DFT results

formula & system & method & remark & result \\
\hline
rutile SnO2(110), hydroxylated with 4.7 terminal OH/nm² and 4.7 bridging OH/nm² & reaction O-Ga(NMe2)2* + H2O → O-Ga(NMe2)(OH)* + HNMe2 (co-reactant's ligand exchange; following O-H* + Ga(NMe2)3 → O-Ga(NMe2)2* + HNMe2; the grafted Ga is bonded to one O and one OH of the surface), 1.29 nm² cell & r2SCAN+rVV10 & sensitive to the slab's thickness; the reference surface relaxed to a lower form; the starting surface has a lower form; the surface rearranged as it relaxed & minimum possible magnitude of the imaginary frequency at the saddle point 650 cm⁻¹ \\
amorphous SiO2 with 4.1 OH per nm² & reaction O-Si(OMe)3* + H2O → O-Si(OH)(OMe)2* + MeOH (co-reactant's ligand exchange; following O-H* + Si(OMe)4 → O-Si(OMe)3* + MeOH; the grafted Si is bonded to one O of the surface), 1.45 nm² cell & r2SCAN+rVV10 & one patch of a glass that a learned potential made & minimum possible magnitude of the imaginary frequency at the saddle point 424 cm⁻¹ \\
H-terminated Si0.5Ge0.5(100)-(2×1) with one H per dimer atom & etch step Cl2(g) → Cl (on a further Si) + Cl (on the site's neighbour Si), with the surface's Si-Si parted, and Si-H formed (the first reaction of Cl2 near the Si-Si back bond of (*GeH)(*Si)2SiH), near the site: one Si that starts bonded to Si at 2.35, Ge at 2.38, Ge at 2.40 and Ge at 2.41 Å, 1.22 nm² cell & r2SCAN+rVV10 & one random arrangement of the alloy; so low a frequency is only rough & lower limit on the imaginary-mode frequency νi at the saddle point 42 cm⁻¹ \\